Calculated properties

Y₂PtNi₃Si₄ [P-4m2], neutral Vac_Y, calculated in a cell of 30 atoms; DFT-PBEsol; density of states within about 0.4 eV of the Fermi level: 0.488 states/eV per atom
ordered SnS₁.₅Te₀.₅ [P3m1], neutral Vac_S (site 5 of 6), calculated in a cell of 48 atoms; HSE06+D3(BJ); density of states within about 0.4 eV of the Fermi level: 0.156 states/eV per atom
SrMgPt₂Sn [I-4m2], neutral Mg_Pt, calculated in a cell of 25 atoms; DFT-r2SCAN; density of states within about 0.4 eV of the Fermi level: 0.452 states/eV per atom
W2Mo3S10 [Cm], sheet, 1 layer; vdW-DF-cx (remark: doubtful: it includes the strain energy of another functional's geometry); formation energy: -1.00 eV per atom
ordered Cs₀.₅Rb₀.₅BrF [Cmcm]; PET-MAD-S 1.6 (machine-learned potential); volume: 29.0 Å³ per atom
ZrTiSi [P4/nmm], neutral Nᵢ, calculated in a cell of 24 atoms; DFT-r2SCAN; density of states within about 0.4 eV of the Fermi level: 0.646 states/eV per atom
Te₄Bi₃AsCl₄ [Cm]; HSE06+D3; calculated band gap: 1.46 eV
ordered GaP₀.₂₅As₀.₃₇₅Sb₀.₃₇₅ [Pm], neutral Vac_Ga (site 4 of 8), 32-atom supercell, elemental reference states; DFT (LDA) (remark: doubtful: it includes the strain energy of another functional's geometry); formation energy: 2.64 eV
InSn₂Sb [I-42d]; mBEEF (remark: doubtful: it includes the strain energy of another functional's geometry); formation energy: 0.00 eV per atom
VW3Cr4 [P4/mmm], (110) surface, 10.5 Å film; DFT-HSE06; work function: 4.84 eV
ScSbO₄ [P2₁/c]; DFT-HSE06; formation energy: -2.42 eV per atom
MoFe₂B₄(001) slab [Immm], 12.5 Å thick layer; DFT-PBEsol; work function: 4.68 eV
Co₄GaGe₃ [R3]; AM05; density of states within about 0.4 eV of the Fermi level: 0.735 states/eV per atom; spin polarisation near the Fermi level: -22.57 %; largest spin moment on one atom: 0.252 μB
Zr₂PtSi₂ [P4/mbm]; PET-OMat-S (machine-learned potential); volume: 17.0 Å³ per atom
ordered Hf₀.₅Zr₀.₅Se₅ [Amm2]; HSE06+D3(BJ); volume: 24.5 Å³ per atom
HfTi₂SnS₈ [P2/m]; PBEsol0; calculated widest gap near the Fermi level: 1.165 eV; calculated gap between filled and empty levels: 1.165 eV
Bi₈Se₃ [C2/m], S_Se (6-fold site), site fraction 1/9; HSE06+D3(BJ); calculated widest gap near the Fermi level: 0.219 eV; calculated gap between filled and empty levels: 0.219 eV
Cu₃AuAg₂In₄Sn₂ [Fmm2]; DFT-HSE06; formation energy: -0.02 eV per atom
PuOBr (plutonium oxybromide) [P4/nmm], (100) surface, 6.1 Å thick layer; DFT-PBEsol; magnetic moment: 1.67 μB per atom
Pd6NiAl2 [Fmmm], (001) surface, 12.0 Å film; DFT-r2SCAN; work function: 4.83 eV
TiSnSe4 [P-3m1]; HSE06+D3(BJ); calculated widest gap near the Fermi level: 0.382 eV; calculated gap between filled and empty levels: 0.382 eV
K₂ScSbTe₄ [P2/m]; DFT (LDA); hole mass (harmonic mean over directions): 0.445 m_e
Fe3Ir [Pmmn], (100) surface, 6.0 Å film; DFT-PBEsol (remark: doubtful); mean distance to the nearest neighbour: 2.475 Å; distance between the film's outermost nuclei: 4.090 Å; shortest distance between two atoms: 2.469 Å
Sb₃O₄Cl [P2/c], neutral Clᵢ, calculated in a cell of 32 atoms; HLE17; calculated widest gap near the Fermi level: 3.338 eV; calculated gap between filled and empty levels: 0.000 eV
AgCN₄H₄ [P-1], neutral Vac_H (site 4 of 4), calculated in a cell of 40 atoms; TASK; net spin moment of the cell: 0.997 μB
In₂Ga₂BAs₅ [I-4m2]; DFT-HSE06 (remark: doubtful: it includes the strain energy of another functional's geometry); formation energy: -0.17 eV per atom
FeRuPd2Ni4B4 [Amm2]; SevenNet-l3i5 (machine-learned potential); highest zone-centre vibration of the computed cell: 547.4 cm⁻¹; energy of mixing from FePdNi2B2 and RuPdNi2B2 in the Fmm2 structure: -3.419 meV/atom
NaAu3TiTe4 [P-43m]; DFT-PBEsol; calculated widest gap near the Fermi level: 0.624 eV; calculated gap between filled and empty levels: 0.624 eV
ZrSe₂ (zirconium diselenide) [R-3m], 2D sheet, 4-layer-thick film; rVV10 (remark: doubtful: the gap is so narrow that the bands may be inverted); hole mass (harmonic mean over directions): 0.185 m_e
BeZnS₂(010) slab [Pmn2₁], 14.5 Å thick layer; WC (remark: doubtful: it includes the strain energy of another functional's geometry); surface energy: 0.59 J/m²
Cu3In [I4/mmm]; r²SCAN+D4+SOC; density of states within about 0.4 eV of the Fermi level: 0.270 states/eV per atom
TlCu₂TaS₄ [Pm], Nb_Ta, site fraction 1/4; LC-ωPBE; calculated widest gap near the Fermi level: 7.421 eV; calculated gap between filled and empty levels: 7.421 eV